Simulation summary

formula; space group; theory; result
Zn2SiSe4; I-4, tetragonal; an optimally tuned hybrid with spin-orbit coupling; calculated energy gap 3.17 eV
Cs2HfO3 (cesium hafnium oxide); Cmcm, orthorhombic; r2SCAN+rVV10; "theoretical density 6.46 g cm⁻³; E_hull (compound itself excluded from the hull) -81 meV per atom; cohesive energy 5.56 eV atom⁻¹"
Ca3SnN (calcium tin nitride); Pm-3m, cubic; r²SCAN; volume per atom 23.3 A^3/atom
Ca2Cu2Sn3; Cmcm; r2SCAN+rVV10; enthalpy of formation -0.43 eV atom⁻¹
La2Ni4GaSi3; P-4m2; r²SCAN; bulk modulus 126 GPa
MgZrO3; R32; r2SCAN+rVV10; bulk modulus 166 GPa
intermetallic Cu15ZnAl4; P4/mmm, tetragonal; r²SCAN; bulk modulus 151 GPa
ZrPtSi (zirconium platinum silicide); Pnma, orthorhombic; r²SCAN; "theoretical density 10.64 g cm⁻³; E_hull (compound itself excluded from the hull) -119 meV per atom; cohesive energy 6.58 eV atom⁻¹; D(E_F) 0.09 per eV per atom"